Calculated properties

Q: What does transition-state theory with Eckart tunneling on ωB97M-V//ωB97X-D3(BJ) give for the gas-phase protolysis Al(CH3O)(CH3)Cl + CH3OH → Al(CH3O)2Cl + CH4 (remark: this method missed its lab check on rates; overstated, as the saddle lies below the reactants)?
A: The log10 of the reaction probability per collision (100 °C, high-pressure limit) is -4.0, the log10 of the reaction probability per collision (200 °C, high-pressure limit) is -4.3, the log10 of the reaction probability per collision (300 °C, high-pressure limit) is -4.5 and the log10 of the reaction probability per collision (400 °C, high-pressure limit) is -4.6.